DFT results

Formula & Symmetry & Case & Theory & Remark & Result \\
\hline
In4S3Se3 & C2 & (100) surface, 14.7 Å film & PBEsol & - & valence band maximum below the vacuum level 5.88 eV \\
tetragonal WAlGe & I4mm & - & TM & doubtful: it includes the strain energy of another functional's geometry & mixing energy relative to WGe$_2$ and WAl$_2$ in the I4/mmm structure -96.99 meV atom⁻¹ \\